First-principles data

DFT-HSE06 predicts that a Si vacancy near the interface of SiO2 on 4H-SiC(11-20) (5.3 Å into the 4H-SiC from interface 2, at a site bonded to 4 C) (remark: one site in one model; the defect moves or rebonds away from this site; this method missed its lab check) has an isotropic C-13 hyperfine coupling of the atom with the most spin at charge state +1 of 125.6 MHz.